PBE+D3(BJ) run on NbSSe (#187), P-6m2-type order, 30% pairs of dissimilar atoms (remark: doubtful) finished: density of states within about 0.4 eV of the Fermi energy = 0.707 states/eV per atom
SCAN run on TaMo5N6 (#156) finished: density of states within about 0.4 eV of the Fermi energy = 0.679 states/eV per atom
WC run on Nb3WO8 (#65) finished: density of states within about 0.4 eV of the Fermi energy = 0.463 states/eV per atom
PBEsol run on ZnCoTe2 (#47) (remark: doubtful) finished: density of states within about 0.4 eV of the Fermi energy = 0.967 states/eV per atom
LDA run on Al3B5As8 (Pm) finished: density of states within about 0.4 eV of the Fermi energy = 0.237 states/eV per atom
PBE+D3(BJ) run on NbW3S7Se (#6) (remark: doubtful) finished: density of states within about 0.4 eV of the Fermi energy = 0.234 states/eV per atom
PBEsol run on Ru4IrCu3Al6 (#38), [001], [010] shear strain component = +1.5% finished: density of states within about 0.4 eV of the Fermi energy = 0.500 states/eV per atom, total energy per atom referenced to zero strain = 0.526 meV per atom, τ_shear = 0.859 GPa
LDA run on LiMn4O8 (#166) (remark: doubtful) finished: density of states within about 0.4 eV of the Fermi energy = 0.320 states/eV per atom, spin polarization P close to the Fermi level = -97.52 %
r2SCAN run on Zr2TiN3 (#11) finished: density of states within about 0.4 eV of the Fermi energy = 0.354 states/eV per atom
PBE+D3 run on In3GaN2As2 (P-4m2), +1% biaxial strain in the (100) plane finished: density of states within about 0.4 eV of the Fermi energy = 0.179 states/eV per atom
r2SCAN run on Nb2CN (#44) finished: density of states within about 0.4 eV of the Fermi energy = 0.413 states/eV per atom, relative energy vs. P4/nmm ordering = -12.35 meV per atom
r2SCAN run on TaSiC2 (#156), ε_biax = +3% in the (0001) plane finished: density of states within about 0.4 eV of the Fermi energy = 0.253 states/eV per atom
rev-vdW-DF2 run on CoAgNi (P3m1) (remark: doubtful) finished: density of states within about 0.4 eV of the Fermi energy = 1.145 states/eV per atom, highest spin moment of any atom = 1.723 μ_B
revPBE run on CrN (#139) (remark: doubtful) finished: density of states within about 0.4 eV of the Fermi energy = 0.550 states/eV per atom
r2SCAN run on Ti3Cu2Al (#59) finished: density of states within about 0.4 eV of the Fermi energy = 0.535 states/eV per atom
optB88-vdW run on MnFe2PtNi12 (#166) finished: density of states within about 0.4 eV of the Fermi energy = 1.105 states/eV per atom, spin polarization P close to the Fermi level = -41.01 %, highest spin moment of any atom = 3.048 μ_B